Computed values

bilayer of GaSe-type Ga2SSe (S-Ga-Ga-Se from the bottom) on GaSe sliding from AbbA BccB to AbbA CaaC stacking, registry given bottom first, anions in caps, strained to a shared lattice constant a
functional: DFT-LDA
remark: not checked against measurements
peak interlayer shear stress (out of AbbA BccB stacking): 335 MPa